First-principles data

orthorhombic TiSn$_3$O$_8$ (Immm, No. 71) by PET-MAD-S 1.6+D3(BJ) (machine-learned potential) => energy of mixing from SnO2 and TiO2 in the P42/mnm structure 22.86 meV/atom
hexagonal CdZn$_2$S$_2$Se (P6$_3$mc, No. 186), (10$\bar{1}$0) facet, 3.4 Å film by HSE06 => surface energy 0.25 J/m2
trigonal Pd$_2$Ge (P31m, No. 157), In at the Ge position (InGe) (site 1 of 2), 1 in 9 by PBEsol => substitution energy 1.00 eV
orthorhombic TaNb$_2$Mo$_3$ (Cmm2, No. 35) by HISS => density of states within about 0.2 eV of the Fermi level 0.626 states/eV per atom
monoclinic La$_6$CO$_5$ (C2/m, No. 12) by r²SCAN => lattice constant a 6.379 Å, lattice constant b 11.06 Å, lattice constant c 6.394 Å
trigonal CrHfAs$_2$ (P$\bar{3}$m1, No. 164), Ta at the Hf position (TaHf), 1 in 8 by r²SCAN => density of states within about 0.4 eV of the Fermi level 0.406 states/eV per atom, net spin moment of the cell 0.012 μB, largest spin moment on one atom 3.169 μB
monoclinic Ge$_2$PtS$_2$Te$_2$ (C2/m, No. 12), 2D sheet, 1 layer by rVV10 => electron effective mass 0.27 m_e
orthorhombic Co$_3$Ni$_5$ (Cmmm, No. 65) by LDA => density of states within about 0.4 eV of the Fermi level 1.329 states/eV per atom, spin polarisation near the Fermi level -66.32 %, largest spin moment on one atom 1.630 μB
InAl2N2P (Cm), As substituting for N (site 3 of 4), 1 in 12 by r²SCAN => substitution energy 1.55 eV
monoclinic IrCu$_2$O$_5$ (C2/c, No. 15), N at the O position (NO) (2-fold site), 1 in 30 by PBEsol+DMFT => largest lasting moment of a d shell in the paramagnet 0.436 μB, largest instantaneous moment of a d shell 0.935 μB
monoclinic Sc$_4$FeBi (C2/c, No. 15), (001) facet, 7.7 Å film by mBEEF (remark: doubtful: it includes the strain energy of another functional's geometry) => surface energy 1.31 J/m2
orthorhombic SrNi$_2$ZnF$_8$ (Cmmm, No. 65), H at the F position (HF) (next to 2 Ni and 1 Zn), 1 in 32 by r²SCAN => substitution energy 4.35 eV
triclinic SiGe (P1, No. 1), neutral vacant Si site (VSi) (site 1 of 7), 28-atom cell, Ge-rich by r²SCAN (remark: doubtful: a label or description may not fit the structure that was computed) => formation energy 3.16 eV
trigonal ScPbIO$_6$ (P312, No. 149), neutral Cu interstitial (Cu$_{i}$), 27-atom cell, from the pure elements by SOGGA (remark: doubtful: it includes the strain energy of another functional's geometry) => formation energy 1.06 eV
orthorhombic ScTeI (Pmmn, No. 59), 2D sheet, 1 layer by LDA => ionization potential 5.35 eV
rhombohedral Co$_3$AgCu$_3$ (R3m, No. 160) by r²SCAN => magnetic moment 0.79 μB/atom
La8As3PS4 (R-3m) by vdW-DF3-opt2 => density of states within about 0.4 eV of the Fermi level 0.388 states/eV per atom
orthorhombic Ti$_2$Pt$_3$Ni$_3$ (Pmmm, No. 47), Hf at the Ti position (HfTi), 1 in 8 by r²SCAN => lattice constant a 3.732 Å, lattice constant b 3.808 Å, lattice constant c 7.569 Å, mean distance from the doped site to its 12 nearest neighbours 2.712 Å, change in volume per atom 1.096 %
tetragonal Ba$_2$Ir$_4$CuSb$_3$ (P$\bar{4}$m2, No. 115) by LDA (VWN) => density of states within about 0.4 eV of the Fermi level 0.626 states/eV per atom
CsReCl6, (11-20) film, about 14 Å thick (on the ordered crystal's own axes), with Br for the outermost Cl by PBEsol => work function 5.94 eV
monoclinic Ca$_2$LaTaO$_6$ (C2/m, No. 12) by PBEsol => transverse speed of sound in a polycrystal 2.989 km/s, elastic Debye temperature 413.4 K
hexagonal ScZrSnC (P$\bar{6}$m2, No. 187) by rMS-RPBEl => density of states within about 0.4 eV of the Fermi level 0.351 states/eV per atom
cubic PbTe$_2$ (Pa$\bar{3}$, No. 205), neutral vacant Pb site (VPb), 24-atom cell, Pb-rich by MACE-MPA-0 (machine-learned potential) => formation energy 1.21 eV
Ir2ZnGa (P4/mmm) by MACE-MPA-0 (machine-learned potential) (remark: without LO-TO splitting) => highest zone-center phonon 227 cm-1